Relaxed structures from a DFT study of C on Al's site in InAlP2 (P-4m2)

They can include metastable forms and reference structures, such as a clean host or a free molecule. Learned potentials proposed many of the starting structures, and made any amorphous part.

A periodic cell (Al11CIn12P24, charge +1), relaxed in r2SCAN with forces of up to 0.15 eV/Å left:
48
Lattice="-4.0164 -8.0328 -5.6938 4.0164 -8.0328 5.6938 -8.0328 4.0164 5.6938" pbc="T T T"
P -3.69 -6.02 -3.936
Al -5.934 -6.006 -2.769
C -2.021 -6.026 -2.85
P -2.023 -7.69 -1.77
P -2.021 -4.359 -1.761
P -6.032 -8.05 -1.565
P -1.967 -12.004 -1.523
P -6.062 -3.972 -1.506
In -3.996 -7.963 -0.063
In -3.998 -12.039 -0.003
In -3.998 -4.083 -0.046
In -11.967 -3.999 0.043
In -8.112 -3.984 0.055
P -3.973 -9.993 1.497
P -0.013 -9.993 1.535
P -8.042 -6.025 1.534
P -4.088 -2.051 1.517
P -0.055 -2.054 1.506
P -4.028 -6.029 1.567
P -0.013 -6.031 1.594
P -8.393 -2.005 1.754
Al -5.996 -10.013 2.803
Al -10.06 -5.956 2.778
Al -6.044 -6.023 2.845
Al -2.065 -2.03 2.833
Al -2.009 -10.014 2.86
Al -2.038 -6.043 2.891
Al 2.025 -6.024 2.871
Al -6.135 -2.031 2.874
P -6.004 -12.031 4.096
P -6.023 -8.029 4.128
P -6.036 -4.028 4.145
P -6.019 -0.008 4.121
P -2.041 -8.052 4.214
P 2.048 -8.071 4.181
P -2.01 -4.02 4.153
In -8.066 -3.942 5.643
In -8.059 -0.084 5.633
In 0.015 -8.042 5.706
In -4.017 -4.01 5.698
In -4.021 -0.014 5.69
In -4.088 -8.053 5.757
In -7.965 -8.04 5.754
P -3.974 -6.021 7.25
P 0.108 -6.02 7.243
P -4.016 -2.006 7.247
Al -5.999 -6.09 8.492
Al -1.94 -6.026 8.528

A periodic cell (Al11CIn12P24, charge -1), relaxed in r2SCAN with forces of up to 0.10 eV/Å left:
48
Lattice="-4.0164 -8.0328 -5.6938 4.0164 -8.0328 5.6938 -8.0328 4.0164 5.6938" pbc="T T T"
P -3.628 -5.864 -3.955
Al -2.063 -10.112 -2.779
Al -5.865 -5.97 -2.74
P -2.009 -4.122 -1.898
P -2.051 -8.076 -1.672
P -6.002 -8.04 -1.553
P -2.017 -12.129 -1.54
P -6.077 -3.964 -1.434
In -0.127 -8.115 -0.085
In -3.921 -4.083 -0.085
In -0.099 -4.104 -0.107
In -3.927 -8.126 -0.043
In -8.028 -8.014 -0.021
In -8.155 -3.935 0.146
In -11.921 -3.953 0.156
P -4.004 -6.069 1.508
P -0.01 -6.086 1.508
P -4.112 -2.059 1.525
P -0.062 -2.088 1.504
P -4.001 -10.075 1.588
P 0.021 -10.032 1.573
P -8.082 -6.039 1.56
P -8.442 -1.84 1.708
C -10.05 -1.284 2.426
Al -6.027 -10.019 2.845
Al 1.999 -6.071 2.84
Al -6.031 -6.014 2.793
Al -2.003 -6.035 2.821
Al -2.064 -2.009 2.819
Al -1.98 -10.038 2.883
Al -6.204 -1.998 2.858
P -6.018 -12.031 4.14
P -6.027 -8.001 4.116
P -6.072 -4.021 4.114
P -2.005 -4.019 4.124
P -6.033 0.009 4.125
P -1.978 -8.018 4.159
P 2.102 -8.019 4.222
In -4.035 -3.986 5.641
In -8.019 -8.043 5.709
In -4.023 -8.03 5.692
In 0.04 -8.041 5.713
In 0.003 -4.042 5.71
P -3.961 -5.979 7.207
P -4.019 -1.999 7.228
P 0.127 -6.035 7.29
Al -5.967 -5.976 8.509
Al -1.954 -6.011 8.536

A periodic cell (Al11CIn12P24, charge -3), relaxed in r2SCAN with forces of up to 0.14 eV/Å left:
48
Lattice="-4.0164 -8.0328 -5.6938 4.0164 -8.0328 5.6938 -8.0328 4.0164 5.6938" pbc="T T T"
Al -6.103 -5.94 -2.948
P -1.933 -4.857 -1.986
P -1.752 -7.891 -1.75
P -2.06 -11.973 -1.606
P -6.029 -7.956 -1.602
P -6.074 -3.966 -1.576
In -3.725 -3.699 -0.363
In -3.894 -7.76 -0.206
In -0.295 -4.031 -0.15
In -0.105 -12.077 0.026
In -4.054 -11.943 -0.019
In -8.049 -4.018 -0.013
In 0.021 -8.092 0.069
P -4.038 -9.852 1.437
P -3.997 -5.814 1.435
P -7.998 -6.058 1.514
P -0.016 -2.005 1.49
P -0.077 -14.024 1.578
P -0.045 -10.087 1.613
P -0.059 -6.009 1.552
P -4.016 -1.93 1.578
P -8.022 -2.198 1.784
Al -10.036 -5.967 2.746
Al -6.03 -9.98 2.824
Al -2.088 -10.004 2.833
Al -5.964 -5.995 2.808
Al -2.077 -6.011 2.847
Al -2.003 -1.948 2.823
Al 1.936 -6.014 2.859
Al -5.95 -2.008 2.922
C -9.22 -2.365 3.111
Al 1.819 -10.408 3.171
P -6.081 -11.999 4.144
P 1.913 -8.049 4.096
P -6.064 -7.998 4.162
P -2.146 -8.021 4.212
P -5.986 -4.037 4.194
P -2.063 -3.979 4.152
P -6.078 0.004 4.194
In -0.05 -7.964 5.698
In 3.882 -7.935 5.706
In -4.011 -0.028 5.66
In -4.029 -4.111 5.804
In -4.151 -8.148 5.884
P -0.134 -5.925 7.23
P -4.052 -2.011 7.256
P -4.173 -6.095 7.407
Al -2.103 -6.02 8.579

A periodic cell (Al11CIn12P24, charge -2, atomic moments summing to 0.4 μB), relaxed in r2SCAN with forces of up to 0.13 eV/Å left:
48
Lattice="-4.0164 -8.0328 -5.6938 4.0164 -8.0328 5.6938 -8.0328 4.0164 5.6938" pbc="T T T"
Al -6.113 -5.977 -2.956
P -1.88 -4.56 -1.821
P -1.798 -7.755 -1.724
P -2.055 -11.938 -1.618
P -6.051 -7.997 -1.62
P -6.116 -3.987 -1.566
In -3.931 -7.877 -0.194
In -3.894 -3.999 -0.244
In -0.104 -4.036 -0.057
In -0.114 -12.099 0.02
In 0.005 -8.075 0.046
In -8.016 -8.03 -0.011
In -8.104 -3.947 0.049
P -4.028 -9.928 1.441
P -8.015 -6.019 1.528
P -4.03 -5.957 1.485
P -4.004 -2.03 1.484
P -0.007 -1.979 1.491
P -0.074 -14.025 1.594
P -0.036 -10.086 1.588
P -0.037 -6.029 1.57
P -8.111 -2.093 1.859
Al -6.028 -10.002 2.818
Al -2.068 -10.023 2.83
Al -6.008 -6.021 2.837
Al -2.064 -6.038 2.849
Al -10.039 -5.884 2.777
Al -2.011 -1.986 2.795
Al 1.965 -5.993 2.861
Al -5.964 -2.032 2.88
Al 1.919 -10.268 2.982
C -9.285 -2.168 3.233
P -6.083 -12.012 4.137
P 1.935 -8.057 4.082
P -2.058 -3.999 4.122
P -6.082 -8.024 4.158
P -2.139 -8.049 4.195
P -6.003 -4.039 4.175
P -6.02 -0.008 4.157
In -0.045 -8.017 5.661
In 3.891 -7.92 5.702
In -0.031 -3.966 5.652
In -4.155 -8.136 5.845
In -4.025 -4.064 5.751
P -0.122 -5.983 7.201
P -4.042 -2.002 7.244
P -4.108 -6.059 7.322
Al -2.076 -6.021 8.563

A periodic cell (Al11CIn12P24, atomic moments summing to 0.5 μB), relaxed in r2SCAN with forces of up to 0.13 eV/Å left:
48
Lattice="-4.0164 -8.0328 -5.6938 4.0164 -8.0328 5.6938 -8.0328 4.0164 5.6938" pbc="T T T"
P -3.641 -6.119 -3.98
Al -5.881 -6.022 -2.779
P -2.011 -7.845 -1.844
P -2.063 -3.991 -1.63
P -1.948 -12.023 -1.488
P -6.044 -8.037 -1.548
P -6.012 -3.983 -1.536
In -3.978 -7.927 -0.094
In -0.05 -7.948 -0.069
In -4.001 -12.021 0.008
In -12.013 -4.018 0.011
In -8.061 -4.036 -0.019
In -0.133 -3.973 -0.04
In -3.96 -3.919 -0.01
P -3.985 -9.959 1.49
P -0.014 -9.957 1.541
P -8.046 -6.053 1.516
P -4.019 -5.974 1.528
P -0.04 -5.99 1.561
P -4.152 -1.969 1.607
P -0.044 -2.011 1.574
P -8.421 -2.132 1.704
C -10.044 -2.517 2.537
Al -6.014 -10.02 2.798
Al -10.046 -6.03 2.807
Al -6.035 -6.028 2.811
Al -2.014 -10.011 2.855
Al 2.003 -9.98 2.928
Al -2.047 -6.041 2.883
Al 1.991 -5.977 2.861
Al -6.199 -2.027 2.911
Al -2.076 -2.007 2.853
P -6.021 -12.041 4.088
P -6.029 -8.028 4.115
P -6.039 -4.043 4.141
P -2.075 -8.049 4.233
P 2.002 -7.95 4.194
P -2.014 -4.015 4.157
P -6.09 0.002 4.151
In -0.016 -8.004 5.735
In -4.026 -4.036 5.704
In -4.058 -0.033 5.668
In -4.137 -8.08 5.798
In -7.922 -8.043 5.799
P -4.037 -2.014 7.241
P -4.015 -6.024 7.277
P 0.111 -5.987 7.276
Al -1.964 -6.036 8.53

A periodic cell (Al11CIn12P24, atomic moments summing to 0.4 μB), relaxed in r2SCAN with forces of up to 0.32 eV/Å left:
48
Lattice="-4.0164 -8.0328 -5.6938 4.0164 -8.0328 5.6938 -8.0328 4.0164 5.6938" pbc="T T T"
P -3.654 -5.991 -3.896
Al -2.01 -10.032 -2.768
Al -5.887 -6.026 -2.722
P -1.994 -4.294 -1.757
P -2.004 -7.84 -1.718
P -1.952 -12.094 -1.478
P -5.996 -8.077 -1.515
P -6.049 -4.005 -1.444
In -3.975 -12.083 0.048
In -8.006 -8.053 0.042
In -3.919 -8.061 -0.036
In -0.067 -8.05 -0.036
In -3.954 -4.107 -0.026
In -0.022 -4.118 -0.03
In -11.938 -4.009 0.142
In -8.1 -3.991 0.138
P -3.966 -10.05 1.571
P 0.022 -10.03 1.601
P -8.036 -6.052 1.601
P -3.99 -6.077 1.575
P 0.012 -6.081 1.599
P -4.069 -2.083 1.564
P -0.02 -2.095 1.57
P -8.375 -1.973 1.782
C -10.032 -1.878 2.833
Al -1.982 -10.055 2.909
Al -5.985 -10.044 2.866
Al -2.001 -6.068 2.905
Al 2.038 -6.075 2.911
Al -6.007 -6.047 2.864
Al -2.036 -2.053 2.872
Al -6.132 -2.044 2.907
P -5.991 -12.055 4.169
P -2.005 -8.07 4.239
P 2.086 -8.078 4.245
P -6.001 -8.044 4.17
P -6.029 -4.053 4.175
P -1.985 -4.05 4.189
P -5.996 -0.028 4.167
In -4.006 -4.027 5.723
In -7.958 -8.065 5.794
In -4.046 -8.065 5.789
In 0.041 -8.069 5.754
P 0.127 -6.054 7.309
P -3.952 -6.026 7.29
P -3.993 -2.029 7.285
Al -5.971 -6.086 8.569
Al -1.927 -6.043 8.582

A periodic cell (Al11CIn12P24, charge -1), relaxed in r2SCAN with forces of up to 0.29 eV/Å left:
48
Lattice="-4.0164 -8.0328 -5.6938 4.0164 -8.0328 5.6938 -8.0328 4.0164 5.6938" pbc="T T T"
In -3.922 -7.963 -5.477
P -3.659 -5.84 -3.918
Al -2.089 -10.124 -2.723
Al -5.891 -5.958 -2.687
P -2.054 -4.13 -1.836
P -2.073 -8.106 -1.615
P -2.045 -12.147 -1.495
P -6.022 -8.04 -1.514
P -6.118 -3.952 -1.381
In -0.141 -4.102 -0.053
In -3.95 -8.118 0.003
In -0.16 -8.115 -0.029
In -8.053 -8.002 0.022
In -3.968 -4.091 -0.036
In -4.04 -12.062 0.061
In -0.015 -12.039 0.054
In -8.198 -3.925 0.199
P -4.046 -10.064 1.636
P -0.009 -10.028 1.63
P -4.04 -6.07 1.56
P -0.034 -6.085 1.555
P -8.112 -6.03 1.612
P -4.15 -2.062 1.558
P -0.086 -2.087 1.556
P -8.471 -1.823 1.753
C -10.085 -1.354 2.535
Al -6.062 -6.002 2.847
Al -6.063 -10.021 2.9
Al -2.021 -10.035 2.925
Al 2.03 -9.997 2.878
Al 1.973 -6.086 2.89
Al -2.032 -6.028 2.861
Al -6.234 -1.986 2.909
Al -2.098 -2.008 2.855
P -6.06 -12.035 4.191
P -6.057 -7.993 4.157
P -2.014 -8.012 4.197
P -6.107 -4.007 4.168
P -2.036 -4.012 4.168
P -6.075 0.018 4.181
P 2.067 -8.024 4.282
In -4.055 -8.019 5.735
In -4.064 -3.986 5.695
In -0.001 -8.032 5.762
P -3.999 -5.981 7.263
P 0.102 -6.022 7.337
P -4.051 -1.989 7.27
Al -1.984 -6.008 8.58

A periodic cell (Al23CIn24P48, charge +1), relaxed in r2SCAN:
96
Lattice="0 8.0328 11.3876 8.0328 -12.0491 0 8.0328 12.0491 0" pbc="T T T"
In 4.013 -4.015 0
In 0.076 0.043 0.035
In 3.942 0.047 0.038
In 8.019 0.01 0.003
In 12.054 0.013 0
In 8.028 4.015 0.022
In 12.054 4.013 0.027
In 8.116 -8.066 0.053
In 3.937 3.977 0.053
P 8.025 -6.034 1.542
P 4.024 -1.987 1.538
P 8.028 -2.012 1.546
P 12.052 -2.006 1.544
P 4.02 6.014 1.541
P 8.021 10.063 1.535
P 7.958 2.01 1.574
P 12.123 2.006 1.577
P 8.027 6.036 1.56
P 12.048 6.036 1.563
P 8.376 -10.041 1.747
P 3.669 2.009 1.752
Al 10.038 -6.145 2.79
Al 6.024 -6.014 2.85
Al 10.039 -2.061 2.835
Al 6.025 -2.01 2.844
Al 6.02 10.038 2.843
Al 10.037 10.166 2.78
C 2.005 2.006 2.854
Al 5.919 2.011 2.908
Al 10.039 2.016 2.854
Al 14.158 2.011 2.911
Al 6.02 6.033 2.851
Al 10.036 6.089 2.854
P 2.007 0.349 3.949
P 2.006 3.661 3.96
P 10.04 -4.12 4.114
P 6.024 -4.011 4.143
P 6.019 -0.007 4.144
P 10.038 -0.026 4.12
P 14.055 -0.007 4.145
P 10.038 4.054 4.143
P 6.026 8.038 4.143
P 10.042 8.154 4.126
P 6.022 4.026 4.151
P 14.059 4.03 4.15
In 3.986 0.079 5.643
In 8.056 12.126 5.639
In 8.042 -4.032 5.679
In 8.043 0.006 5.689
In 12.031 0.005 5.688
In 3.994 3.93 5.652
In 8.034 4.036 5.712
In 12.045 4.029 5.71
In 4.006 8.016 5.677
In 8.039 8.06 5.688
In 12.043 8.06 5.691
In 8.048 15.972 5.655
P 8.054 -6.074 7.185
P 8.024 -2.015 7.223
P 8.031 2.01 7.242
P 12.046 2.006 7.245
P 3.991 5.977 7.189
P 12.056 6.053 7.249
P 4.019 10.032 7.221
P 8.051 10.095 7.204
P 12.027 10.097 7.205
P 4.024 1.997 7.291
P 8.02 6.059 7.25
P 8.018 14.036 7.29
Al 6.017 -1.989 8.53
Al 10.038 -2.011 8.507
Al 10.037 2.021 8.533
Al 2.004 6.004 8.51
Al 5.991 6.026 8.538
Al 10.038 6.047 8.544
Al 14.084 6.028 8.535
Al 6.024 10.062 8.527
Al 10.038 10.06 8.535
Al 6.05 1.989 8.578
Al 5.991 14.04 8.581
Al 10.036 14.048 8.572
P 10.044 -0.006 9.805
P 2.008 4.021 9.836
P 6.019 4.018 9.84
P 10.04 4.028 9.829
P 14.057 4.021 9.841
P 2.011 8.027 9.792
P 10.035 8.056 9.841
P 6.064 -0.029 9.901
P 5.981 8.062 9.855
P 14.097 8.061 9.859
P 5.984 12.02 9.898
P 10.042 12.041 9.864
In 8.034 4.021 11.381
In 12.044 4.024 11.381
In 8.033 16.067 11.385

A periodic cell (Al23CIn24P48, charge -3), relaxed in r2SCAN:
96
Lattice="0 8.0328 11.3876 8.0328 -12.0491 0 8.0328 12.0491 0" pbc="T T T"
In 8.044 -4.082 0.041
In 16 0.084 0.031
In 7.95 -8.101 0.053
In 12.036 -4.112 0.082
In 3.913 3.914 0.176
P 4.085 -2.039 1.499
P 8.044 2.004 1.541
P 11.98 2.015 1.525
P 12.026 6.022 1.532
P 8.054 10.054 1.53
P 8.003 -10.047 1.591
P 8.041 -6.077 1.595
P 8.06 -2.024 1.551
P 12.062 -2.024 1.55
P 8.005 6.031 1.553
P 3.908 5.962 1.686
P 4.035 1.817 1.757
Al 14.03 2.036 2.743
Al 6.01 -6.066 2.836
Al 10.021 6.054 2.839
Al 6.05 10.045 2.848
Al 10.103 10.097 2.767
Al 6.058 -2.035 2.862
Al 10.063 -2.027 2.88
Al 6.088 1.978 2.906
Al 10.024 2.036 2.853
Al 5.984 5.984 2.862
C 2.868 1.66 3.113
Al 9.908 -6.405 3.167
P 2.142 3.185 3.72
P 2.299 0.15 3.935
P 10.027 -4.057 4.116
P 10.076 0.018 4.143
P 14.089 0.033 4.095
P 14.065 3.993 4.125
P 6.011 8.024 4.14
P 10.044 8.095 4.119
P 6.045 -4.046 4.153
P 6.098 -0.04 4.181
P 5.994 3.994 4.18
P 10.035 4.047 4.153
In 8.353 -7.749 5.311
In 3.763 4.022 5.529
In 8.195 12.306 5.489
In 8.07 -4.032 5.729
In 4.073 -0.013 5.728
In 8.095 -0.005 5.73
In 12.108 0.001 5.681
In 8.013 4.035 5.698
In 12.085 4.001 5.677
In 3.974 8.02 5.691
In 12.055 8.025 5.684
In 8.027 8.106 5.684
P 8.064 10.202 7.128
P 8.042 14.245 7.126
P 4.013 2.049 7.21
P 12.059 2 7.25
P 3.991 5.995 7.227
P 12.034 6.012 7.238
P 8.027 6.066 7.231
P 4.024 10.046 7.247
P 8.002 -6.028 7.29
P 8.037 -2.006 7.277
P 8.053 2.022 7.261
P 12.049 10.012 7.264
Al 6.002 2.027 8.512
Al 5.997 6.041 8.515
Al 10.03 6.013 8.54
Al 1.983 6.051 8.539
Al 6.061 10.107 8.504
Al 10.012 10.066 8.51
Al 6.072 14.054 8.51
Al 10.004 14.079 8.461
Al 6.013 -2.013 8.563
Al 10.049 -1.998 8.575
Al 10.058 1.987 8.576
Al 14.041 6.007 8.554
P 5.993 0.023 9.809
P 2.005 4.016 9.815
P 6.053 4.03 9.822
P 10.015 8.041 9.806
P 14.015 8.015 9.829
P 6.042 8.071 9.794
P 10.001 12.078 9.802
P 10.008 -0.009 9.893
P 10.051 4.007 9.86
P 14.032 3.987 9.861
P 1.975 8.039 9.86
P 5.948 12.052 9.893
In 4.024 3.993 11.344
In 4.017 8.036 11.358
In 8.026 8.017 11.385
In 12.019 8.029 11.381
In 12.012 12.05 11.356
In 8.008 12.056 11.379
In 8.036 16.075 11.377

A periodic cell (Al23CIn24P48, charge -2, atomic moments summing to 0.4 μB), relaxed in r2SCAN:
96
Lattice="0 8.0328 11.3876 8.0328 -12.0491 0 8.0328 12.0491 0" pbc="T T T"
In 7.95 -8.128 0.042
In 8.046 -4.061 0.03
In 12.045 -4.068 0.035
In 8.014 -0.008 -0.001
In 3.958 0.069 0.035
In 15.985 0.086 0.019
In 3.904 3.902 0.141
P 4.061 -2.001 1.52
P 12.057 -2.016 1.539
P 8.016 2.007 1.548
P 11.973 2.005 1.517
P 8.022 6.037 1.55
P 12.04 6.028 1.535
P 8.047 10.072 1.532
P 8.017 -10.057 1.599
P 8.036 -6.079 1.562
P 8.053 -2.021 1.553
P 3.972 5.982 1.607
P 3.943 1.911 1.844
Al 14.028 2.012 2.724
Al 6.023 -6.052 2.838
Al 10.011 2.028 2.848
Al 10.035 6.078 2.841
Al 6.042 10.047 2.839
Al 10.083 10.184 2.789
Al 6.047 -2.017 2.858
Al 10.059 -2.038 2.865
Al 6.052 1.987 2.91
Al 6.009 6.002 2.855
Al 9.991 -6.279 2.972
C 2.808 1.846 3.249
P 2.168 3.465 3.889
P 2.243 0.279 3.979
P 10.044 -4.087 4.112
P 6.035 -4.035 4.141
P 10.063 0.005 4.136
P 14.067 0.025 4.095
P 14.051 3.981 4.104
P 10.039 4.052 4.14
P 6.021 8.03 4.135
P 10.043 8.137 4.109
P 6.076 -0.03 4.182
P 6.032 4.012 4.174
In 0.167 4.032 5.456
In 8.149 12.213 5.516
In 3.926 4.01 5.636
In 8.062 -4.048 5.692
In 4.05 -0.012 5.72
In 8.08 -0.013 5.722
In 12.086 -0.004 5.68
In 8.039 4.036 5.711
In 12.072 3.998 5.676
In 3.996 8.025 5.686
In 12.044 8.03 5.676
In 8.038 8.087 5.68
P 8.04 -6.083 7.205
P 4.019 2.021 7.245
P 12.046 1.997 7.246
P 4.002 6.015 7.242
P 12.034 6.012 7.224
P 8.021 6.066 7.242
P 4.013 10.04 7.241
P 8.051 10.16 7.151
P 8.02 14.122 7.19
P 8.033 -2.03 7.251
P 8.045 2.014 7.256
P 12.038 10.015 7.255
Al 6.009 -2.023 8.542
Al 6.014 2.018 8.535
Al 1.987 6.033 8.535
Al 10.03 6.018 8.535
Al 14.061 5.989 8.505
Al 6.001 6.053 8.549
Al 6.041 10.085 8.515
Al 10.012 10.057 8.515
Al 6.027 14.034 8.54
Al 10.016 14.069 8.499
Al 10.035 -2.016 8.561
Al 10.045 1.981 8.569
P 5.993 0.004 9.806
P 2.006 4.016 9.826
P 6.045 4.031 9.834
P 10.046 4.008 9.843
P 14.048 3.994 9.839
P 1.961 8.026 9.85
P 10.007 8.037 9.809
P 14.026 7.995 9.793
P 5.998 8.079 9.84
P 10.002 12.066 9.814
P 9.996 -0.021 9.873
P 5.945 12.034 9.897
In 4.022 4.02 11.369
In 12.026 8.027 11.357
In 12.017 12.049 11.361
In 8.003 12.055 11.385
In 8.035 16.087 11.385

A periodic cell (Al23CIn24P48, atomic moments summing to 0.5 μB), relaxed in r2SCAN with forces of up to 0.12 eV/Å left:
96
Lattice="0 8.0328 11.3876 8.0328 -12.0491 0 8.0328 12.0491 0" pbc="T T T"
In 8.031 -4.025 0.013
In 12.034 -4.026 0.015
In 8.029 0.039 0.013
In 12.043 0.038 0.012
In 8.017 4.018 0.023
In 12.057 4.019 0.022
In 8.151 -8.067 0.105
In 3.893 3.977 0.106
P 4.03 -2.009 1.512
P 8.03 -1.99 1.542
P 12.04 -1.989 1.54
P 8.009 10.04 1.512
P 8.05 -6.019 1.588
P 7.942 2.026 1.593
P 12.129 2.025 1.589
P 3.981 6.028 1.588
P 8.021 6.036 1.56
P 12.042 6.037 1.559
P 8.403 -10.151 1.696
P 3.639 1.891 1.695
C 2.007 1.478 2.514
Al 6.02 -2.019 2.835
Al 10.035 -1.971 2.847
Al 6.015 10.03 2.834
Al 10.035 10.06 2.76
Al 6.023 -6.023 2.851
Al 5.872 1.996 2.913
Al 14.194 1.999 2.915
Al 10.035 2.06 2.857
Al 6.004 6.023 2.853
Al 10.031 6.072 2.853
Al 10.031 -6.011 2.964
P 2.003 0.186 3.846
P 6.021 -4.012 4.148
P 6.021 -0.018 4.143
P 10.035 0.044 4.125
P 14.055 -0.017 4.143
P 1.998 4.012 4.118
P 6.017 8.037 4.147
P 10.036 8.102 4.141
P 10.034 -3.947 4.16
P 5.973 4.022 4.161
P 14.093 4.028 4.16
P 10.034 4.067 4.156
In 3.964 0.11 5.603
In 8.078 12.161 5.605
In 8.031 -3.99 5.709
In 8.038 0.028 5.692
In 12.035 0.027 5.688
In 8.002 4.038 5.689
In 12.064 4.039 5.69
In 0.071 4.083 5.694
In 3.927 4.082 5.691
In 4.005 8.061 5.706
In 8.023 8.079 5.697
In 12.047 8.079 5.7
P 8.016 -1.973 7.248
P 4.013 2.036 7.249
P 8.023 2.029 7.244
P 12.041 2.027 7.241
P 8.021 6.061 7.24
P 12.048 6.061 7.243
P 4.021 10.078 7.246
P 8.052 10.133 7.197
P 12.019 10.136 7.195
P 8.013 -5.986 7.272
P 4.02 6.067 7.268
P 8.02 14.083 7.252
Al 10.035 -1.988 8.528
Al 6.003 -1.947 8.538
Al 10.033 2.046 8.534
Al 2 6.036 8.533
Al 10.034 6.055 8.537
Al 6.032 10.104 8.536
Al 10.035 10.083 8.534
Al 10.032 14.059 8.541
Al 6.031 2.003 8.565
Al 6.019 6.056 8.552
Al 14.047 6.054 8.56
Al 5.998 14.051 8.564
P 10.038 0.024 9.813
P 2.001 4.022 9.83
P 6.034 4.03 9.833
P 10.033 4.046 9.836
P 14.034 4.027 9.838
P 2.002 8.046 9.806
P 6.035 8.087 9.835
P 10.035 8.071 9.834
P 14.041 8.086 9.839
P 6.084 -0.001 9.925
P 5.959 12.049 9.924
P 10.037 12.063 9.866
In 8.047 -4.003 11.371
In 4.018 4.005 11.367
In 3.994 8.043 11.364
In 8.017 16.053 11.371

A periodic cell (Al23CIn24P48, charge -1), relaxed in r2SCAN with forces of up to 0.22 eV/Å left:
96
Lattice="0 8.0328 11.3876 8.0328 -12.0491 0 8.0328 12.0491 0" pbc="T T T"
In 8.04 -8.032 0.011
In 3.996 -4.014 0.041
In 7.982 0.01 0.037
In 12.095 0.008 0.041
In 4.011 4.008 0.007
In 8.013 3.993 0.036
In 12.062 3.988 0.042
In 8.037 8.037 0.041
In 0.139 0.067 0.185
In 3.876 0.062 0.187
P 8.013 -5.997 1.533
P 4.024 6.046 1.532
P 3.967 -2.033 1.623
P 8.011 -2.008 1.577
P 12.056 -2.012 1.579
P 7.929 2.002 1.614
P 12.151 1.999 1.622
P 8.029 6.011 1.579
P 12.043 6.01 1.581
P 8.06 10.021 1.618
P 8.432 -9.872 1.713
P 3.623 2.173 1.715
C 2.01 2.699 2.446
Al 10.033 -6.005 2.793
Al 6.03 -6.02 2.866
Al 5.996 -2.004 2.875
Al 10.032 -2.017 2.858
Al 5.835 2.025 2.917
Al 10.036 1.986 2.87
Al 14.246 2.028 2.927
Al 6.006 6.036 2.861
Al 10.034 5.971 2.884
Al 6.034 10.048 2.878
Al 10.026 9.982 3.013
P 2.006 3.891 3.807
P 10.036 -4.027 4.15
P 1.989 -0.047 4.131
P 6.016 -4.018 4.171
P 5.96 -0.004 4.179
P 10.035 -0.016 4.165
P 5.995 4.035 4.172
P 10.036 3.977 4.186
P 14.081 4.034 4.186
P 10.037 7.929 4.216
P 6.025 8.034 4.172
P 6.076 12.048 4.184
In 0.118 3.903 5.622
In 3.901 3.908 5.615
In 8.035 -4.043 5.712
In 3.903 -0.108 5.705
In 7.998 -0.007 5.695
In 12.07 -0.007 5.697
In 8.005 4.017 5.728
In 12.065 4.019 5.73
In 4.005 8.01 5.71
In 8.021 8.002 5.749
In 12.053 8.004 5.748
In 8.121 11.934 5.721
P 8.064 -6.098 7.205
P 3.987 1.945 7.237
P 3.974 5.954 7.2
P 8.045 13.996 7.243
P 8.027 -2.025 7.253
P 8.015 1.997 7.259
P 12.055 1.998 7.257
P 7.997 6.008 7.315
P 12.071 6.013 7.317
P 4.008 10.025 7.255
P 8.007 9.976 7.335
P 12.06 9.985 7.327
Al 5.99 1.992 8.539
Al 10.035 2.006 8.541
Al 2.002 6.002 8.548
Al 6.043 14.042 8.539
Al 6.043 -2.04 8.598
Al 10.033 -2.011 8.557
Al 5.948 6.02 8.58
Al 10.032 6.031 8.587
Al 14.118 6.021 8.581
Al 5.989 10.005 8.599
Al 10.035 10.004 8.597
Al 10.033 14.025 8.564
P 6.018 -0.011 9.85
P 10.041 0.01 9.827
P 5.988 4.002 9.848
P 10.037 4.012 9.847
P 14.08 4.002 9.848
P 2.006 8.019 9.848
P 6.026 12.042 9.843
P 1.999 3.997 9.858
P 10.042 8.02 9.92
P 14.173 8.034 9.948
P 10.039 12.02 9.888
P 5.902 8.029 9.952
In 8.01 4.042 11.38
In 12.061 4.036 11.384

A periodic cell (Al11CIn12P24, charge -1), relaxed in r2SCAN with forces of up to 0.19 eV/Å left:
48
Lattice="-4.0164 -8.0328 -5.6938 4.0164 -8.0328 5.6938 -8.0328 4.0164 5.6938" pbc="T T T"
In -4.011 -7.939 -5.602
P -3.772 -5.974 -3.948
Al -2.055 -9.953 -2.82
Al -5.959 -5.969 -2.826
C -2.057 -5.984 -2.842
P -2.069 -7.787 -1.769
P -2.071 -4.187 -1.766
P -6.065 -7.996 -1.568
P -2.017 -12.015 -1.53
P -6.082 -3.956 -1.534
In -3.99 -7.967 -0.089
In -0.124 -7.977 -0.079
In -3.994 -3.988 -0.076
In -0.127 -4.005 -0.084
In -4.039 -12.012 -0.004
In 0.003 -12.052 0.085
In -8.11 -3.909 0.068
P -4.04 -9.973 1.522
P -0.039 -9.97 1.55
P -8.083 -5.981 1.545
P -4.055 -5.987 1.528
P -0.052 -5.99 1.536
P -4.104 -1.991 1.541
P -0.059 -2.002 1.54
P -8.36 -1.966 1.735
Al -6.053 -9.985 2.833
Al -2.044 -9.992 2.849
Al -6.065 -5.985 2.832
Al -2.058 -6 2.848
Al -6.175 -1.973 2.83
Al -2.071 -1.971 2.824
Al 1.97 -10.048 2.894
Al 1.966 -5.984 2.865
P -6.059 -11.992 4.137
P -6.067 -7.987 4.142
P -6.083 -3.979 4.128
P -2.053 -3.978 4.133
P -6.08 0.043 4.123
P -2.075 -8.002 4.175
P 1.997 -7.976 4.179
In -0.033 -7.997 5.705
In -4.068 -3.979 5.692
In -4.066 0.047 5.679
In -4.102 -8.037 5.777
P -4.063 -1.961 7.239
P -4.052 -5.974 7.267
P 0.014 -5.979 7.257
Al -2.02 -5.971 8.539
